Simulation summary

| Formula | Symmetry | Case | Method | Volume [Å3/atom] |
|---|---|---|---|---|
| NbCo3NiAg | R3m | external pressure of 2 GPa | PET-OMat-S (machine-learned potential) | 12.7 |
| BaTa2S6 | C2/m | (100) in-plane biaxial strain of +2% | PET-OMat-S (machine-learned potential) | 28.3 |
| Ca2LaGaCu2Se6 | Pm | - | PBEsol | 23.0 |
| Al6N3P2As | Pmm2 | - | PBEsol | 12.4 |